Computed values

rev-vdW-DF2 predicts that the transition state for inward diffusion of C at TiSi(210) with mixed Si/Ti termination (axes b < c < a, 1.0 C atoms/nm², between its most stable site up to 2.15 Å deep and that 2.15 to 4.3 Å deep) has a C height above the topmost atoms of the clean surface of -3.05 Å, a minimum C–Ti interatomic distance of 1.92 Å, a minimum C–Si interatomic distance of 1.95 Å and a Bader charge on C of -1.87 e.